Calculated properties

DFT (r2SCAN) predicts that a neutral O vacancy in delafossite CuGaO2 (R-3m) has a net moment change per monovacancy (ΔM_vac) of 0.00 Bohr magnetons.